AlMe2Cl adsorbed on Mo(110), with half a layer of O in threefold hollows (2×1), coverage 0.89 per nm², intact
functional: RPA@PBEsol//r2SCAN+rVV10
remark: not checked against measurements; counts from the monomer, though the vapour can be largely dimers; at best metastable, as a reacted form is lower in r2SCAN+rVV10
electronic adsorption energy ΔE_ads, exothermic negative: -1.88 eV

bare Cu(111), trichloro(cyclopentadienyl)hafnium adsorbed on a full inhibitor layer of acetylacetone (enol) (bound by Hacac → C5H7O2* + ½ H2; 2.7 per nm²), 1.48 nm² cell
functional: optB88-vdW//r2SCAN+rVV10
remark: not checked against measurements; it binds more strongly between the inhibitors; the inhibitors move aside, over an unknown barrier
non-dissociative adsorption energy (negative if bound): -0.81 eV

bare C54-TiSi2(001), reaction [C2H6N]* + Ru(tmm)(CO)3 → [C2H6N]Ru(tmm)(CO)2* + CO (Ru(tmm)(CO)3 = tricarbonyl(trimethylenemethane)ruthenium) at a full inhibitor layer of bis(dimethylamino)dimethylsilane (bound by SiMe2(NMe2)2 → SiC4H12N* + C2H6N*; 1.3 per nm²), 1.57 nm² cell
functional: r2SCAN+rVV10
remark: not checked against measurements; a higher saddle may lie on the way; from a constrained structure, not a true saddle; the constraint may raise the top; the slab has a lower form; the true top may be higher
ETS relative to the separated reactants: 2.45 eV
barrier height measured from the adsorbed state: 3.61 eV

amorphous 2:1:3 indium-gallium-zinc oxide, Zn atom (neighbours O at 1.89, 1.96 and 1.97 Å; H at 1.74 Å; nearest metal Zn at 2.96 Å; 1.74 Å from the defect) at an O vacancy holding one H (charge +1; as H on metal; the missing O was bonded to 2 In and 2 Zn; nearest metals In at 1.9 Å, Zn at 1.9 Å, In at 2.4 Å, Zn at 2.4 Å and Zn at 3.7 Å)
functional: r2SCAN ΔSCF
remark: not checked against measurements; a learned potential made the glass; without the cell's charged background, about 0.2 eV higher per unit of positive charge
Zn 2p core-level binding energy shift relative to the Zn average in the defect-free film: 0.41 eV

polar Pca2₁ phase of Hf₀.₅Zr₀.₅O₂ with 12.5 cat.% Al and 12.5 cat.% Ta, fully relaxed Hf₁₂Zr₁₂Al₄Ta₄O₆₄ supercell, one special quasi-random structure
functional: r2SCAN+rVV10
density: 8.032 g/cc
ω_eff of the polar phonons: 295 cm⁻¹

amorphous Ta₂O₅ with 4.7 OH per 100 Å² of surface, reaction O-H* + HfCl4 → O-HfCl3* + HCl at a full inhibitor layer of acetylacetone (enol) (bound by Hacac + OH* → C5H7O2* + H2O; 3.1 per nm²), in-plane cell area 1.27 nm²
functional: r2SCAN+rVV10
remark: one patch of a glass that a learned potential made; the slab has a lower form
Bader partial charge on the reacting O atom in the transition-state structure: -1.25 e
Bader partial charge on the reacting H atom in the transition-state structure: 0.45 e
Bader partial charge on the reacting Hf atom in the transition-state structure: 2.57 e
Bader partial charge on the reacting Cl atom in the transition-state structure: -0.53 e

amorphous In-Ga-Zn oxide (In:Ga:Zn = 2:1:2), O atom (neighbours Zn at 1.96 Å (which has 4 O), In at 2.15 Å (5 O), In at 2.16 Å (6 O), In at 2.25 Å (6 O)), defect-free, quenched sample 4
functional: LAK ΔSCF on r2SCAN geometries
remark: not checked against measurements; a learned potential made the glass
O 1s core-level binding energy shift relative to the O average in the defect-free film: -0.05 eV

amorphous Si3N4 with 4.3 NH2 and 4.3 NH per nm², reaction N-H* + Ru(EtCp)2 → N-Ru(EtCp)* + EtCpH (Ru(EtCp)2 = bis(ethylcyclopentadienyl)ruthenium) at a full inhibitor layer of HCOOH (bound by HCOOH + NH2* → CHO2* + NH3; 4.3 per nm²), 1.16 nm² cell, gas at 10 Pa
functional: transition-state theory on rev-vdW-DF2//r2SCAN+rVV10
remark: not checked against measurements; its edge-sharing tetrahedra may be unusually reactive; one patch of a glass that a learned potential made; the slab has a lower form; with estimated vibrations
log₁₀ of the net reaction rate per surface site (s⁻¹) at 150 °C, side reactions ignored: -22.7
log₁₀ of the net reaction rate per surface site (s⁻¹) at 250 °C, side reactions ignored: -18.7
log₁₀ of the net reaction rate per surface site (s⁻¹) at 350 °C, side reactions ignored: -15.9

the gas-phase dissociation GaH3(thf)⁺ → GaH2(thf)⁺ + H, thf: tetrahydrofuran
functional: ωB97M-V//ωB97X-D3(BJ)
remark: not checked against measurements
energy of dissociation at 0 K: 0.04 eV

polar Pca2₁ phase of HfO₂ with 3.12 cat.% Ta and N on 1.56% of anion sites, σ = 0, Hf₃₁TaO₆₃N SQS (one configuration), monodomain, direction 1 = longest axis, direction 3 = +P defined from the fluorite structure
functional: DFT-LDA
remark: not checked against measurements
C44: 96 GPa
C55: 102 GPa
C66: 144 GPa

thermal Ru ALD (precursor: Ru(acac)2(CO)₂, reactant: O₃, substrate: Ru(10-15)), doses: 10 Pa for 2 s then 100 Pa for 10 s, with 5 s purges, acac: acetylacetonate
functional: a mean-field microkinetic model on r2SCAN+rVV10//rev-vdW-DF2 (worse than guessing on published processes)
remark: this model missed its lab check; every site acts as a step edge in the model; the precursor already loosens a ligand as it lands; the model has no sink for the precursor's carbon, so any that stays limits growth; saturation is unsure, as dense layers rebuild the surface; self-limited growth
net growth per cycle (GPC) of Ru at 200 °C: 1.8 atoms/nm²
net growth per cycle (GPC) of Ru at 300 °C: 4.0 atoms/nm²
net growth per cycle (GPC) of Ru at 400 °C: 4.1 atoms/nm²

low quartz (silicon(IV) oxide), vacancy on the silicon sublattice, charge -1, spin 1/2, about C1 symmetry, nucleus: O with 2 Si at 1.60 to 1.78 Å, part of the defect, 3.0 Å from the atom with the most spin
functional: r2SCAN on HSE06 geometries
remark: this charge is never the stable one
quadrupolar coupling constant χ of oxygen-17: -6.93 MHz
N↑ − N↓ in the atom's Voronoi cell: 0.000 electrons

formation of the Os(OH)⁺/OH⁻ ion pair in electron collisions with free Os(OH)₂ molecules
functional: B2GP-PLYP-D3(BJ)//ωB97X-D3(BJ)
remark: not checked against measurements; a ground state's spin is unsure
Eth (thermochemical, 0 K): 10.95 eV

aluminium arsenide, cobalt substitutional on aluminum, M_tot = 2 μ_B at q = 0, M_tot = 3 μ_B at q = -1
functional: HISS
remark: from an extrapolated curve; such values missed their lab check
structural relaxation energy of the q = 0 state from the atomic positions of the q = -1 state: 0.15 eV
Huang–Rhys factor in charge state 0, starting from the geometry of charge state -1: 6.4

180° polarization domain wall on (10-10) in wurtzite-structure Al₀.₈₃₃Lu₀.₁₆₇N, zigzag inversion domain boundary (IDB*), single random configuration of 216 sites
functional: r2SCAN+rVV10
average aluminum bond length within a domain: 1.907 angstrom
average lutetium bond length within a domain: 2.154 angstrom
mean bond length of Al at the wall: 1.901 angstrom
mean bond length of Lu at the wall: 2.195 angstrom

V_O near the amorphous-Al₂O₃/SnO(001) interface, 2.7 Å into the SnO from interface 1, total charge +1, reaction: H in the O vacancy → the vacancy + H on a nearby anion
functional: r2SCAN+rVV10 + transition-state theory with a kT/h prefactor
remark: one path at one site in one model; not checked against measurements
order of magnitude, log10(k/s⁻¹), of the forward rate with zero-point vibrational energy correction at 125 °C: -7.0
order of magnitude, log10(k/s⁻¹), of the forward rate with zero-point vibrational energy correction at 400 °C: 1.3
common logarithm of the zero-point-corrected back-reaction rate in s⁻¹ at 125 °C: 9.2
common logarithm of the zero-point-corrected back-reaction rate in s⁻¹ at 400 °C: 11.0

gaseous Li(Me-amd), name: (N,N'-dimethylacetamidinato)lithium
functional: binary-encounter-Bethe (BEB) theory on Hartree-Fock orbitals with an ωB97M-V threshold
remark: not checked against measurements
total electron-impact ionization cross section at 50 eV: 15.9 Å²
total electron-impact ionization cross section at 70 eV: 16.7 Å²
total electron-impact ionization cross section at 100 eV: 16.3 Å²
total electron-impact ionization cross section at 200 eV: 12.9 Å²
total electron-impact ionization cross section at 500 eV: 7.53 Å²
total electron-impact ionization cross section at 1000 eV: 4.56 Å²

bare W(110), Br atom (bonded to 3 W of the surface) of reacted HBr (split into Br (on W) and H (on W)), coverage 0.88 per nm²
functional: RPBE ΔSCF on r2SCAN+rVV10 geometries
remark: its lab check passed, but had no case like this; other products may be lower
binding energy of the Br 3d5/2 photoemission line (zero at the Fermi level, calibrated using one measured line): 69.94 eV

amorphous Al₂O₃ with 7.2 OH per 100 Å² of surface, reaction [C2H3O2]* + Mo(PhEt)2 → [C2H3O2]Mo(PhEt)* + PhEt (Mo(PhEt)2 = bis(ethylbenzene)molybdenum) at a full inhibitor layer of acetic acid (bound by AcOH + OH* → C2H3O2* + H2O; 5.4 per nm²), 1.11 nm² periodic slab, gas held at 10 Pa
functional: transition-state theory on rev-vdW-DF2//r2SCAN+rVV10
remark: not checked against measurements; an unconfirmed saddle; one patch of a glass that a learned potential made; the reference layer relaxed to a lower form; the slab has a lower form; with estimated vibrations
Ea(from adsorbed state, 250 °C) in the Arrhenius rate law: 1.44 eV
log10 of the rate constant from the adsorbed state in s⁻¹ at 250 °C: -0.9
base-10 logarithm of the reactive sticking coefficient, 250 °C: -14.0

OH/GaAs(110) adsorption system with a bare substrate, molecular adsorption, coverage 0.74 nm⁻²
functional: rev-vdW-DF2//r2SCAN+rVV10
remark: the same calculation in r2SCAN+rVV10 missed its lab check
electronic adsorption energy ΔE_ads, exothermic negative: -2.69 eV

vapor-phase BH₃ addition to WO₂Cl₂ producing WH(O)(BH₂O)Cl₂
functional: PW6B95-D3(BJ)//ωB97X-D3(BJ)
remark: not checked against measurements
298 K enthalpy of the transition structure for elementary step 2 of 2 on the singlet PES relative to infinitely separated reactants: -77.8 kJ/mol

an O vacancy with added H near the interface of La-doped HfO2/SiO2 on Si(001), 0.2 Å into the amorphous HfO2 from interface 2, the first interface of SiO2 with HfO2
functional: r2SCAN meta-GGA
remark: one site in one model; includes a wider rearrangement of the stack; a lower structure may be missing; not checked against measurements
binding energy relative to an isolated H atom with the Fermi level at Si midgap (positive = bound): 1.97 eV
energy required to remove H as a free atom with EF at the bottom of the Si conduction band: 2.35 eV

reaction Ni(CH2CHCH2)(Cp)* → Ni(CH2CCH2)(Cp)* + H* on Si-terminated NiSi2(111)
functional: optB88-vdW//rev-vdW-DF2
remark: the same calculation in rev-vdW-DF2 missed its lab check; only an estimate, as no saddle converged
activation barrier relative to the adsorbed reactant: 1.04 eV
TS energy vs. gas-phase reactant: -0.80 eV

Sn-substituted InGaZnO₄ (R3m, 11.1% of the In sublattice, 1.4×10²¹ cm⁻³), ordered uncharged dopants in a crystal with separate gallium and zinc layers, r2SCAN-optimized lattice of the undoped material, spin-orbit effects ignored
functional: HSE06 on r2SCAN geometries
remark: this method missed its lab check
absorption-edge blueshift of the pristine host in the rigid-band approximation (RBA) at equivalent electron doping: 1.341 eV
optical mass for the same number of electrons added to the frozen bands of the undoped host: 0.455 m_e
unscreened plasma energy Ep for an equal density of conduction electrons in the frozen band structure of the undoped crystal: 2.03 eV